Calculated properties

- amorphous In-Ga-Zn-O (In:Ga:Zn = 5:1:6), O atom (bonded to 2 In and 1 Zn at 1.94 to 2.13 Å), quenched sample no. 7, free of defects: LAK on r2SCAN geometries (remark: such values missed their lab check; a learned potential made the glass) nuclear quadrupole coupling constant C_Q of ¹⁷O 4.14 MHz
- ordered Hf₀.₅Zr₀.₅O₂ (#7), substitutional C on the O site, on the O site with 2 Hf + 2 Zr neighbours at a mean 2.19 Å, and after electron capture on the O site with 2 Hf + 2 Zr neighbours at a mean 2.19 Å, net spin 0 μB at charge +4 and 1 μB at charge +3, metastable at charge +3: DFT-r2SCAN (remark: it has rearranged away from the named sites) ΔQ (+4/+3) 4.62 amu^½ Å, largest shift in atomic position between the relaxed +4 and +3 charge states 0.30 angstrom
- amorphous In-Ga-Zn-O (In:Ga:Zn = 3:2:1), O atom (bonded to 4 In; 2.39 Å from the defect) at an O vacancy (charge +2; the missing O was bonded to 3 In; nearest metals In at 2.0 Å, In at 2.3 Å, In at 2.4 Å, Ga at 3.1 Å and Ga at 3.4 Å): LAK on r2SCAN geometries (remark: such values missed their lab check; a learned potential made the glass) nuclear quadrupole coupling constant C_Q of ¹⁷O 3.67 MHz
- single Sn adatom at a close-packed step of Ta(110): r2SCAN+rVV10 (remark: this method missed its lab check on barriers; the program warned about an electronic state; the slab's magnetism may be an artefact) terrace migration energy for hopping, upper terrace 0.245 eV, step-descent barrier by hopping, from the upper step edge 0.952 eV, Schwoebel barrier for hopping over the step edge (descent saddle less terrace saddle) 0.586 eV, step-descent barrier by exchange, from the upper step edge 0.595 eV, ESB for descent by exchange (descent transition state relative to terrace transition state) 0.229 eV